compound & symmetry & system & method & remark & result \\
\hline
tetragonal Sr2Mg5Si3 & #99 & - & DFT-HSE06 & - & theoretical band gap 0.00 eV \\
orthorhombic ZrCrSb & #62 & [010] axis strained uniaxially by -0.8% & DFT-r2SCAN & - & largest spin moment on one atom 3.442 μB; energy relative to the unstrained cell 0.457 meV/atom; uniaxial stress, positive in tension -0.943 GPa \\
orthorhombic Mg3Be2Se2Te3 & #44 & - & optPBE-vdW & - & formation energy -0.79 eV/atom \\
trigonal Zr3Co2NiSi3 & #156 & - & MACE-MPA-0 (machine-learned potential) & without LO-TO splitting & highest zone-center phonon frequency 311 cm-1 \\
rhombohedral SrZnGe2O6 & #148 & - & DFT-PBEsol & - & elastic constant C33 182.6 GPa; elastic constant C44 26.85 GPa; Poisson's ratio (Hill average) 0.293; longitudinal speed of sound in a polycrystal 6.081 km/s; transverse speed of sound in a polycrystal 3.288 km/s; elastic Debye temperature 462.1 K \\
trigonal SnTi3C2Se2 & #156 & under an applied pressure of 6 GPa & DFT-r2SCAN & - & change in volume -6.072 % \\
cubic MnIn12 & #204 & under an applied pressure of 3 GPa & DFT-PBEsol & - & reflectance at 589 nm 82.37 %; refractive index at 589 nm 2.070; extinction coefficient at 589 nm 6.127; refractive index at 193 nm 0.204; extinction coefficient at 193 nm 1.973 \\
BaPdMnGa & R3m & - & DFT (LDA) & doubtful: it includes the strain energy of another functional's geometry & formation energy -0.13 eV/atom \\
trigonal In4Al2P3As3 & #156 & at the lattice parameters of In4Ga2P3As3 & SCAN & - & theoretical band gap 0.96 eV \\
orthorhombic Ti3VO8 & #71 & +0.75% biaxial strain parallel to (100) & DFT-r2SCAN & - & net magnetic moment 0.08 μB/atom \\
tetragonal Fe4CoMn4 & #139 & - & SevenNet-l3i5 (machine-learned potential) & without LO-TO splitting & highest zone-center phonon frequency 323 cm-1 \\
InWN3 & Pmc21 & - & DFT-PBEsol & doubtful & lattice constant b 6.079 Å \\